Calculated properties

| Formula | Symmetry | System | Theory | Calculated Eg [eV] |
|---|---|---|---|---|
| K2ReH9 | P-62m | on the r2SCAN structure | PBEsol-1/2 | 7.53 |